compound	case	theory	remark	ground-state Bader charge of Mo [e]	Bader atomic charge q(Mo) in the core-hole final state, hole charge counted [e]
clean Mo(110)	surface Mo atom (bonded to 10 Mo, and to 2 F of the adsorbate; 0.1 Å above the adsorbate-free surface's top heavy atom) beside reacted F2 (split into 2 × F (on Mo)), coverage 0.89 per nm²	r2SCAN on r2SCAN+rVV10 geometries	other products may be lower	0.36	-0.04